At the level of a collision-limit estimate on r2SCAN-D4//PBE0-D3(BJ) with Lindemann falloff, the gas-phase reaction CH2CNCCH → CHCNC + CH2 (remark: not checked against measurements; the products need a change of spin) shows a common logarithm of an upper bound to k in s⁻¹ at 300 °C, N$_{2}$ bath gas at 100 Pa of -18.6. At the transition-state theory on CCSD(T)//PBE0-D3(BJ) with Lindemann falloff level, the gas-phase reaction Cu(Me-amd) → CuH + CH3NC(CH3)NCH2 (Me-amd: N,N'-dimethylacetamidinate) (remark: the same calculation in ωB97M-V missed its lab check on main-group rates; the saddle lies below the separated products) shows a common logarithm of an upper bound to k in s⁻¹ at 300 °C, N$_{2}$ bath gas at 100 Pa of 2.2. At the transition-state theory on CCSD(T)//PBE0-D3(BJ) with Lindemann falloff level, the gas-phase reaction BH2N(C(CH3)(NCH3))(CH3) → CH3NC(CH3)NCH2 + BH3 (remark: the same calculation in ωB97M-V missed its lab check on main-group rates; the saddle lies below the separated products) shows a common logarithm of an upper bound to k in s⁻¹ at 300 °C, N$_{2}$ bath gas at 100 Pa of -4.6. At the level of a collision-limit estimate on ωB97M-V//PBE0-D3(BJ) with Lindemann falloff, the gas-phase reaction cyclo[C(CO)CHCHCHCH] → cyclo[CCHCHCHCH] + CO (remark: not checked against measurements; the products need a change of spin) shows a common logarithm of an upper bound to k in s⁻¹ at 300 °C, N$_{2}$ bath gas at 100 Pa of -8.6. At the level of a collision-limit estimate on ωB97M-V//PBE0-D3(BJ) with Lindemann falloff, the gas-phase reaction CHCCHCCO → CHCCCCO + H (remark: not checked against measurements) shows a common logarithm of an upper bound to k in s⁻¹ at 300 °C, N$_{2}$ bath gas at 100 Pa of -15.0. According to a collision-limit estimate on PBE0-D3(BJ) with Lindemann falloff, the gas-phase reaction CH3CH2NCH2 → C2H5 + CH2N (remark: not checked against measurements) has a common logarithm of an upper bound to k in s⁻¹ at 300 °C, N$_{2}$ bath gas at 100 Pa of -8.0. At the level of a collision-limit estimate on CCSD(T)//PBE0-D3(BJ) with Lindemann falloff, the gas-phase reaction O2 → 2 O (remark: not checked against measurements; the program warned about an electronic state) shows a common logarithm of an upper bound to k in s⁻¹ at 300 °C, N$_{2}$ bath gas at 100 Pa of -36.7.